Calculated properties

isolated In adatom on Au(111) by RPBE (remark: the same calculation in r2SCAN+rVV10 missed its lab check on metal adatoms) -> Eb of the adatom relative to the free atom (negative = bound) -2.226 eV
single Au atom adsorbed on Pt(111) at a biaxial strain of −3% by RPBE (remark: the same calculation in r2SCAN+rVV10 missed its lab check on metal adatoms; the adatom is partly embedded, or the surface buckles under it; probably depends on the cell's size) -> Eb of the adatom relative to the free atom (negative = bound) -2.132 eV
single Pt adatom on clean InAs(110) by rev-vdW-DF2 (remark: the same calculation in r2SCAN+rVV10 missed its lab check on metal adatoms; the adatom is metastable, as it's lower once it enters or rearranges the surface) -> Eb of the adatom relative to the free atom (negative = bound) -4.925 eV
isolated W_ad on Ta(110) (biaxial tension, ε = 3%) by RPBE (remark: the same calculation in r2SCAN+rVV10 missed its lab check on metal adatoms) -> Eb of the adatom relative to the free atom (negative = bound) -6.172 eV
a single O adatom on bare anatase TiO2(101) by DFT-PBEsol (remark: not checked against measurements) -> Eb of the adatom relative to the free atom (negative = bound) -2.848 eV
single Al adatom on clean GaAs(110) by HSE06+D3(BJ)//r2SCAN+rVV10 (remark: the same calculation in r2SCAN+rVV10 missed its lab check on metal adatoms) -> Eb of the adatom relative to the free atom (negative = bound) -2.298 eV
isolated S adatom on Ni(100) by RPBE (remark: not checked against measurements) -> Eb of the adatom relative to the free atom (negative = bound) -5.408 eV
single Co atom adsorbed on Ag(111) at a biaxial strain of −1.5% by r2SCAN+rVV10 (remark: this method missed its lab check on metal adatoms) -> Eb of the adatom relative to the free atom (negative = bound) -2.533 eV
isolated Nb adatom on Mg(0001) by r2SCAN+rVV10 (remark: this method missed its lab check on metal adatoms) -> Eb of the adatom relative to the free atom (negative = bound) -2.622 eV
a single Bi adatom on Nb(110) by r2SCAN+rVV10 (remark: this method missed its lab check on metal adatoms) -> Eb of the adatom relative to the free atom (negative = bound) -4.092 eV
single Mn adatom on clean RuAl(110) by RPBE (remark: the same calculation in r2SCAN+rVV10 missed its lab check on metal adatoms) -> Eb of the adatom relative to the free atom (negative = bound) -2.960 eV
isolated Al adatom on Al(111) with in-surface Cr at a concentration of 1/4 ML by r2SCAN+rVV10 (remark: this method missed its lab check on metal adatoms; the added element's arrangement is assumed) -> Eb of the adatom relative to the free atom (negative = bound) -2.693 eV
isolated Mg adatom on Zn(0001) by r2SCAN+rVV10 (remark: this method missed its lab check on metal adatoms) -> Eb of the adatom relative to the free atom (negative = bound) -0.744 eV
isolated Ti adatom on monolayer WSe₂ under 1.5% biaxial tensile strain by rev-vdW-DF2 (remark: the same calculation in r2SCAN+rVV10 missed its lab check on metal adatoms; a closer site of lower spin may have been missed) -> Eb of the adatom relative to the free atom (negative = bound) -1.829 eV
H adatom on single-layer 1T-HfSe₂ by HSE06+D3(BJ)//r2SCAN+rVV10 (remark: not checked against measurements; the program warned about an electronic state; may depend on the cell and k-mesh) -> Eb of the adatom relative to the free atom (negative = bound) -0.995 eV
single adatom of Pb on a one-layer-thick WS₂ sheet by rev-vdW-DF2 (remark: the same calculation in r2SCAN+rVV10 missed its lab check on metal adatoms) -> Eb of the adatom relative to the free atom (negative = bound) -0.993 eV
one Co adatom on 0.25 ML Cl/Rh(111) by r2SCAN+rVV10 (remark: this method missed its lab check on metal adatoms; the slab's magnetism may be an artefact; the added element's arrangement is assumed) -> Eb of the adatom relative to the free atom (negative = bound) -4.054 eV
isolated B adatom on Cu(100) by r2SCAN+rVV10 (remark: not checked against measurements) -> Eb of the adatom relative to the free atom (negative = bound) -5.558 eV
a single Sb adatom on monolayer 1T-HfS2 by HSE06+D3(BJ)//r2SCAN+rVV10 (remark: not checked against measurements) -> Eb of the adatom relative to the free atom (negative = bound) -0.736 eV
lone antimony adatom on otherwise adsorbate-free β-Mo₂N(001) by RPBE (remark: not checked against measurements) -> Eb of the adatom relative to the free atom (negative = bound) -3.822 eV
one Na atom adsorbed on bare NiSi(010) (Pnma, b < a and b < c) by rev-vdW-DF2 (remark: the same calculation in r2SCAN+rVV10 missed its lab check on metal adatoms; the thin slab distorts; the surface is metastable, as it has a lower form) -> Eb of the adatom relative to the free atom (negative = bound) -2.169 eV
one Ge adatom on bare α-quartz SiO₂(0001) with a siloxane-closed (Si–O–Si) termination by DFT-PBEsol (remark: not checked against measurements) -> Eb of the adatom relative to the free atom (negative = bound) -0.293 eV
a single Zr adatom on monolayer MoTe2 by DFT-PBEsol (remark: the same calculation in r2SCAN+rVV10 missed its lab check on metal adatoms; a closer site of lower spin may have been missed) -> Eb of the adatom relative to the free atom (negative = bound) -2.781 eV
single gold adatom on the (111) surface of TiN with a full monolayer of fluorine where the next nitrogen layer would be by rev-vdW-DF2 (remark: the same calculation in r2SCAN+rVV10 missed its lab check on metal adatoms; the adatom is metastable, as it's lower once it enters or rearranges the surface; an idealized termination) -> Eb of the adatom relative to the free atom (negative = bound) -0.258 eV